Compound	Symmetry	System	Theory	Defect formation enthalpy ΔH_f [eV]
Zr3Ti2Pt3	P63/mcm	neutral Zr-on-Pt antisite, 32-atom cell, from the pure elements	PBEsol	3.0